Calculated properties

According to LC-ωPBE, rock-salt lead monoselenide in Fm-3m has a computed band gap of 4.3 eV. As measured, it has a band gap of 0.27 eV (approximate). According to DFT (PBEsol), trigonal NaKPH in P3m1 has a lowest optical phonon at the zone centre (negative if imaginary) of 78.92 cm⁻¹, a mean electronic relative permittivity of 4.991 and a long-wavelength refractive index (mean over directions) of 2.234.